{"formula": "amorphous-phase InGaZnO4", "case": "In atom (bonded to 5 O; 3.68 Å from the defect) at interstitial H (charge +1; as a hydroxyl; nearest metals Zn at 2.5 Å, Zn at 2.5 Å, In at 2.6 Å, In at 2.8 Å and In at 3.1 Å)", "xc": "r²SCAN", "remark": "not checked against measurements; a learned potential made the glass; includes a lasting rearrangement of the glass; without the cell's charged background, about 0.2 eV higher per unit of positive charge; with the core hole its sign may differ", "initial-state In 1s binding energy relative to the average for indium in the defect-free film [eV]": 0.63, "defect-induced initial-state shift in the In 1s binding energy of the same atom [eV]": 0.16}
{"formula": "amorphous indium zinc oxide with an atomic In:Zn ratio of 1:2", "case": "In atom (bonded to 6 O; 3.63 Å from the defect) at interstitial H (charge -1; as a hydroxyl; nearest metals Zn at 2.4 Å, Zn at 2.5 Å, In at 2.6 Å, In at 2.6 Å and In at 2.8 Å)", "xc": "r²SCAN", "remark": "not checked against measurements; a learned potential made the glass; it may ionize in a larger cell; metals trap two of the electrons, and in HSE06 such forms are almost never as stable as charge +1; includes a lasting rearrangement of the glass; without the cell's charged background, about 0.2 eV higher per unit of positive charge; with the core hole its sign may differ", "initial-state In 1s binding energy relative to the average for indium in the defect-free film [eV]": 0.18, "defect-induced initial-state shift in the In 1s binding energy of the same atom [eV]": 0.14}
{"formula": "amorphous In-Ga-Zn oxide (In:Ga:Zn = 10:1:1)", "case": "In atom (bonded to 5 O; 2.09 Å from the defect) at an O vacancy (charge +2; the missing O was bonded to 4 In; nearest metals In at 2.1 Å, In at 2.3 Å, In at 2.7 Å, In at 2.9 Å and In at 3.2 Å)", "xc": "r²SCAN", "remark": "not checked against measurements; a learned potential made the glass; without the cell's charged background, about 0.2 eV higher per unit of positive charge; with the core hole its sign may differ", "initial-state In 1s binding energy relative to the average for indium in the defect-free film [eV]": 0.30, "defect-induced initial-state shift in the In 1s binding energy of the same atom [eV]": 0.44}
{"formula": "non-crystalline In–Ga–Zn oxide with [In]:[Ga]:[Zn] = 4:2:3", "case": "In atom (bonded to 5 O; 3.59 Å from the defect) at an O vacancy holding one H (charge +1; as H on metal; the missing O was bonded to 2 In and 1 Zn; nearest metals In at 2.0 Å, Zn at 2.1 Å, In at 2.1 Å, Ga at 3.5 Å and In at 3.5 Å)", "xc": "r²SCAN", "remark": "not checked against measurements; a learned potential made the glass; without the cell's charged background, about 0.2 eV higher per unit of positive charge; with the core hole its sign may differ", "initial-state In 1s binding energy relative to the average for indium in the defect-free film [eV]": 0.24, "defect-induced initial-state shift in the In 1s binding energy of the same atom [eV]": 0.33}
{"formula": "non-crystalline In–Ga–Zn oxide with [In]:[Ga]:[Zn] = 2:1:1", "case": "In atom (bonded to 6 O; to 5 O without the defect; 3.80 Å from the defect) at interstitial H (charge -1; as H on metal; nearest metals In at 1.7 Å, In at 2.1 Å, Zn at 2.5 Å, In at 3.2 Å and In at 3.4 Å)", "xc": "r²SCAN", "remark": "not checked against measurements; a learned potential made the glass; usually not the lowest form at this charge; includes a lasting rearrangement of the glass; without the cell's charged background, about 0.2 eV higher per unit of positive charge; with the core hole its sign may differ", "initial-state In 1s binding energy relative to the average for indium in the defect-free film [eV]": -0.50, "defect-induced initial-state shift in the In 1s binding energy of the same atom [eV]": -0.19}
{"formula": "non-crystalline In–Ga–Zn oxide with [In]:[Ga]:[Zn] = 4:1:1", "case": "In atom (bonded to 6 O; 3.95 Å from the defect) at interstitial H (charge -1; as H on metal; nearest metals In at 1.9 Å, Zn at 2.0 Å, In at 2.0 Å, Ga at 3.2 Å and In at 3.5 Å)", "xc": "r²SCAN", "remark": "not checked against measurements; a learned potential made the glass; usually not the lowest form at this charge; without the cell's charged background, about 0.2 eV higher per unit of positive charge; with the core hole its sign may differ", "initial-state In 1s binding energy relative to the average for indium in the defect-free film [eV]": -0.11, "defect-induced initial-state shift in the In 1s binding energy of the same atom [eV]": 0.07}
{"formula": "amorphous In-Ga oxide (In:Ga = 1:1)", "case": "In atom (bonded to 6 O; to 7 O without the defect; 3.28 Å from the defect) at interstitial H (charge -1; as a hydroxyl; nearest metals Ga at 2.4 Å, Ga at 2.5 Å, In at 2.7 Å, In at 2.7 Å and Ga at 2.7 Å)", "xc": "r²SCAN", "remark": "not checked against measurements; a learned potential made the glass; metals trap two of the electrons, and in HSE06 such forms are almost never as stable as charge +1; includes a lasting rearrangement of the glass; without the cell's charged background, about 0.2 eV higher per unit of positive charge; with the core hole its sign may differ", "initial-state In 1s binding energy relative to the average for indium in the defect-free film [eV]": 0.04, "defect-induced initial-state shift in the In 1s binding energy of the same atom [eV]": -0.18}
{"formula": "non-crystalline In–Ga–Zn oxide with [In]:[Ga]:[Zn] = 5:1:6", "case": "In atom (with a share of the trapped electrons; neighbours O at 2.07, 2.11 and 2.14 Å; H at 2.40 Å; nearest metal In at 2.79 Å; 2.09 Å from the defect) at an O vacancy holding one H (charge -1; as H on metal; the missing O was bonded to 2 In and 2 Zn; nearest metals Zn at 2.0 Å, Zn at 2.1 Å, In at 2.1 Å, In at 2.3 Å and In at 3.7 Å)", "xc": "r²SCAN", "remark": "not checked against measurements; a learned potential made the glass; metals trap two of the electrons, and in HSE06 such forms are almost never as stable as charge +1; includes a lasting rearrangement of the glass; without the cell's charged background, about 0.2 eV higher per unit of positive charge; with the core hole its sign may differ", "initial-state In 1s binding energy relative to the average for indium in the defect-free film [eV]": 0.29, "defect-induced initial-state shift in the In 1s binding energy of the same atom [eV]": 0.71}